DFT-PBEsol predicts that LuY in P-6m2, no. 187 has a cell volume per atom of 29.5 Å3/atom.